1. ScGa2Al3N6 (space group P3m1), S substituting for N (site 4 of 6), 1 in 18: r2SCAN+rVV10 net spin moment of the cell 1 μB, largest spin moment on one atom 0.059 μB
2. La2BiFeO6 (space group R3): HSE06 (remark: doubtful: two programs disagree under PBEsol) theoretical widest gap near the Fermi level 3.302 eV, theoretical gap between filled and empty levels 3.302 eV, largest spin moment on one atom 4.188 μB
3. LaRh2Si2 (space group I4/mmm): HSE06 density of states within about 0.2 eV of the Fermi level 0.326 states/eV per atom
4. HfCu2 (space group P6/mmm), (10-11) face, slab thickness = 15.6 Å: MACE-MPA-0 (machine-learned potential) surface energy 1.5 J/m2
5. Y2Pt3Cu (space group P63/mmc), (10-10) face, slab thickness = 4.7 Å: BEEF-vdW work function 3.8 eV
6. Hf5MoSi4 (space group P4/m): mBEEF volume 17 Å³/atom
7. Ni3B (space group I-4): HSE06 (remark: doubtful: it includes the strain energy of another functional's geometry) formation energy -0.1 eV/atom; vs measured: Ni3B (orthorhombic, Pnma): formation enthalpy -88.9 kJ/mol (298 K)
8. Au4In2SnSb (space group I4/mmm): HSE06 (remark: doubtful) density of states within about 0.2 eV of the Fermi level 0.281 states/eV per atom